Simulation summary

Within HSE06, Mg11Ga18S36 (P1) is found to have a magnetic moment of 0.00 μB per atom. LaIr2Zn2 (P4/mmm) was studied in r²SCAN, where its volume equals 18.9 Å³ per atom.